{"formula": "AgBi4LaS8", "sg": "#160", "case": "at the lattice parameters of LaIn4AgS8", "xc": "LC-ωPBE", "calculated minimum direct energy gap [eV]": 6.124}
{"formula": "KHI2", "sg": "C2/c", "xc": "DD-r2SCANH", "calculated minimum direct energy gap [eV]": 6.411}